Computed values

Ta₂LiAgO₆ (#146) by DFT (PBE) -> B0 111 GPa
MgZnO2 (P3m1) by DFT (PBE) -> B0 121 GPa
InGa4As2Sb3 (I-4m2) by PET-OMAD-S+D3(BJ) (machine-learned potential) -> B0 56 GPa
ordered W₀.₅Mo₀.₅O₃ (#11) by DFT (PBEsol) -> B0 155 GPa
AuInSb₂ (#115) by r2SCAN meta-GGA -> B0 53 GPa
SnTiS₃Se (#156) by PET-OMAD-S+D3(BJ) (machine-learned potential) -> B0 50 GPa
W₃TaCN₃ (#8) by PET-OMAD-S (machine-learned potential) -> B0 278 GPa
Li₆AsPO₈ (#195) by SevenNet-l3i5 (machine-learned potential) -> B0 63 GPa
NiCo₃Fe₄ (#229) by PET-OMat-S (machine-learned potential) -> B0 167 GPa
Bi₂VSr (#139) by SevenNet-0 (machine-learned potential) -> B0 42 GPa
Fe₄MnNb (#187) by SevenNet-l3i5 (machine-learned potential) -> B0 127 GPa
ordered Ga₀.₇₅Al₀.₂₅P₀.₇₅Sb₀.₂₅ (#38) by DFT (PBE) -> B0 65 GPa
ordered In₀.₅Sc₀.₅N (#160) by PET-OMat-S (machine-learned potential) -> B0 127 GPa
Mg2GeO4 (P-3m1) by DFT (PBEsol) -> B0 113 GPa [observed: Mg2GeO4 (olivine, Pnma): bulk modulus 122.6 GPa (298 K)]
ordered PdSe₀.₅Te₀.₅ (#187) by DFT (PBE) -> B0 104 GPa
tin diselenide (#186), on the lattice of SnS2 by PBE+D3(BJ) -> B0 67 GPa